Calculated properties

We ran PET-OMat-S (machine-learned potential) on CuSn4 [Ccce] and found that its bulk modulus is 45 GPa.
We ran MACE-MPA-0 (machine-learned potential) on B3PN2 [No. 36] and found that its bulk modulus is 199 GPa.
When AlGa2InSb4 [No. 8] is calculated with PET-OMAD-S (machine-learned potential), the bulk modulus is 48 GPa.
When PtPd3S4 [No. 69] is calculated with PET-OMat-S (machine-learned potential), the bulk modulus is 99 GPa.
We ran r²SCAN+D4 on Cs6TeSF2 [Fm-3m] and found that its bulk modulus is 20 GPa.
We ran r²SCAN on BiPt4La4Sb3 [No. 215] and found that its bulk modulus is 89 GPa.
We ran GGA-PBEsol on NiPdGeSi [No. 25] and found that its bulk modulus is 163 GPa.
When Hf8C5 [No. 166] is calculated with PET-OMat-S (machine-learned potential), the bulk modulus is 174 GPa.
When SnKO3 [No. 99] is calculated with SevenNet-l3i5 (machine-learned potential), the bulk modulus is 50 GPa.
We ran PET-OMat-S+D3(BJ) (machine-learned potential) on HfZr2S6 [C2/m] and found that its bulk modulus is 42 GPa.
We ran MACE-MPA-0 (machine-learned potential) on RuCoAl2 [P4/mmm] and found that its bulk modulus is 185 GPa.
We ran WC on Na3SI [No. 221] and found that its bulk modulus is 20 GPa.
When Al3In2AsSb4 [No. 160] is calculated with MACE-MPA-0 (machine-learned potential), the bulk modulus is 47 GPa.
We ran MACE-MPA-0 (machine-learned potential) on CdZn5S2Se4 [No. 146] and found that its bulk modulus is 56 GPa.
When MoW2Si6 [No. 21] is calculated with GGA-PBEsol, the bulk modulus is 231 GPa.
We ran SevenNet-0+D3(BJ) (machine-learned potential) on BiBr3 [C2/m] and found that its bulk modulus is 12 GPa.